First-principles data

Crystal & Space group & System & Functional & Remark & Result \\
\hline
scandium trialuminide (Al$_3$Sc) & Pm-3m & V_Sc at the SISF on the (111) plane, one half-crystal displaced by 1/3[-1-12] relative to the other & DFT-r2SCAN & - & ΔV$_{rel}$ at a site remote from the fault plane -6.4 Å³ \\
silver (Ag) & - & substitutional S dopant (SAg) & DFT-r2SCAN & the same calculation in PBEsol missed its lab check & defect relaxation volume 1.3 Å³; slope of the defect formation energy versus biaxial strain in the (111) plane (tensile positive) -9 meV/%; strain derivative of the defect formation energy under uniaxial tension along [100] -1 meV/% \\
molybdenum (Mo) & - & Ga–vacancy pair (GaMo–VMo), ground-state configuration along the migration path & RPBE & the same calculation in PBEsol missed its lab check & defect relaxation volume -6.5 Å³ \\
cubic tantalum carbide & - & Si substitutional on C (SiC) & DFT-PBEsol & not checked against measurements & defect relaxation volume 10.7 Å³; slope of the defect formation energy versus biaxial strain in the (001) plane (tensile positive) -382 meV/%; strain derivative of the defect formation energy under uniaxial tension along [100] -165 meV/% \\
wurtzite GaN & P63mc & interstitial H next to interstitial N, in its lowest form at each charge & DFT-HSE06 & not checked against measurements & relaxation volume of the defect with charge 0 13.6 Å³; dE_f/dε for biaxial strain in the (001) plane, tension positive, q = 0 -294 meV/%; minimum ∂E$_{form}$/∂ε over orientations, uniaxial tension along [100] with lateral relaxation, charge state 0 -141 meV/%; maximum ∂E$_{form}$/∂ε over orientations, uniaxial tension along [100] with lateral relaxation, charge state 0 -29 meV/% \\
Al$_6$Re & Cmcm & O at an interstitial site (O$_{\mathrm{i}}$) & DFT-r2SCAN & - & relaxation volume in a 224-site supercell 6.2 Å³; shortest defect–Al distance 1.87 Å \\
4H-SiC & P63mc & B on C's site next to P on C's site, in its lowest form at each charge & DD-r2SCAN & not checked against measurements & relaxation volume of the defect with charge 0 16.7 Å³; dE_f/dε for biaxial strain in the (001) plane, tension positive, q = 0 -453 meV/%; minimum ∂E$_{form}$/∂ε over orientations, uniaxial tension along [100] with lateral relaxation, charge state 0 -183 meV/%; maximum ∂E$_{form}$/∂ε over orientations, uniaxial tension along [100] with lateral relaxation, charge state 0 -180 meV/% \\
cubic zinc sulfide & - & Ge substitutional on Zn (GeZn), lowest formation energy configuration for each q & DFT-HSE06 & not checked against measurements & relaxation volume of the defect with charge 0 14.3 Å³; dE_f/dε for biaxial strain in the (001) plane, tension positive, q = 0 -55 meV/%; slope of defect formation energy vs. axial tensile strain, uniaxial stress in the [110] direction, q = 0 -28 meV/% \\
wurtzite AlN & P63mc & Ge on Al's site, in its lowest form at each charge & DFT-r2SCAN & not checked against measurements & relaxation volume ΔV$_{rel}$ of the -1 charge state, Fermi energy at the valence band edge 9.3 Å³; Ω$_{rel}$ for q = -1 with E$_F$ at the conduction-band minimum 2.5 Å³; rate of change of the formation energy with equibiaxial tensile strain in (001), charge -1, Fermi level at the top of the valence band -164 meV/%; strain derivative of the defect formation energy under uniaxial tension along [100], charge state -1, Fermi level at the VBM -59 meV/% \\
MnP-type NiSi & Pnma & In on Ni's site & DFT-PBEsol & not checked against measurements & defect relaxation volume 14.5 Å³; slope of the defect formation energy versus biaxial strain in the (001) plane (tensile positive) -234 meV/%; strain derivative of the defect formation energy under uniaxial tension along [100] -44 meV/% \\
α-alumina & - & Pd substitutional on Al (PdAl), lowest formation energy configuration for each q & DFT-HSE06 & not checked against measurements & relaxation volume of the defect with charge 0 7.3 Å³ \\
bixbyite indium oxide & - & Si substitutional on In paired with an O interstitial (Si$_{\mathrm{In}}$–O$_{\mathrm{i}}$), lowest formation energy configuration for each q & DFT-r2SCAN & not checked against measurements & relaxation volume ΔV$_{rel}$ of the -1 charge state, Fermi energy at the valence band edge 5.4 Å³; Ω$_{rel}$ for q = -1 with E$_F$ at the conduction-band minimum 0.0 Å³; lowest (most negative or least positive) strain derivative of the formation energy among defect orientations, (001) biaxial tension, charge state -1, Fermi level at the valence band maximum -113 meV/%; biaxial strain coefficient of the defect formation energy ((001) plane, tensile positive), highest value over all orientations, charge state -1, Fermi energy at the valence-band edge -2 meV/%; lowest slope of formation energy vs. tensile strain among defect orientations, uniaxial stress along [110], charge -1, Fermi level at the valence band maximum -136 meV/%; max ∂E$_{form}$/∂ε for [110] uniaxial stress, tension positive, maximum taken over orientations, charge state q = -1, ε$_F$ = VBM 79 meV/% \\